Simulation summary

Q: What does PBEsol give for As on the Sn site (AsSn) (next to 2 Ge and 2 Si) in SnGe4Si (No. 1) (1 in 4)?
A: The density of states within about 0.4 eV of the Fermi energy is 0.168 states/eV per atom.

Task: estimate the LDA result for Ru substituting for Pt in 1T-PtS2 (P-3m1) (1 in 9) (remark: doubtful).
Answer: net spin magnetic moment per cell 0.168 Bohr magnetons and maximum atom-resolved spin moment 0.070 Bohr magnetons

Q: What does optB88-vdW give for SnRhIrHf (No. 119) (remark: doubtful: it includes the strain energy of another functional's geometry)?
A: The ΔHf is -0.58 eV per atom.

Q: What does BEEF-vdW give for Ga2Ir2Fe2TiHf (No. 115)?
A: The density of states within about 0.4 eV of the Fermi energy is 0.313 states/eV per atom.

Task: estimate the r2SCAN+D3(BJ) result for an ultrathin sheet of NiSeS (No. 166) (2 layers) (remark: doubtful).
Answer: mean spacing of neighbouring layers 9.824 Å

Task: estimate the r2SCAN result for the (110) surface of Sc5PtAu4 (P4/mmm) (7.1 Å film).
Answer: surface energy σ 1.25 J/m2

Q: What does PBEsol give for Cd3SSeTe (010) (No. 9) (11.3 Å film)?
A: The electron affinity χ is 4.37 eV.

Q: What does r2SCAN+rVV10 give for a neutral H interstitial in SrSnO3 (P21/m) (30-atom cell, from the pure elements)?
A: The E_f is 0.60 eV.

Q: What does HSE06 give for SnInAg2Au (No. 42)?
A: The density of states within about 0.4 eV of the Fermi energy is 0.323 states/eV per atom.

Q: What does LDA give for AlMnSi (001) (No. 129) (22.8 Å film) (remark: doubtful: it includes the strain energy of another functional's geometry)?
A: The surface energy σ is 1.87 J/m2.

Q: What does vdW-DF-cx give for an ultrathin sheet of PbO (No. 186) (1 layer)?
A: The electron affinity χ is 2.09 eV.

Task: estimate the r2SCAN+SOC result for Bi on the Sn site (BiSn) in Sn2Mg6Sr (No. 123) (1 in 8) (remark: doubtful: it includes the strain energy of another functional's geometry).
Answer: ΔE_sub 0.00 eV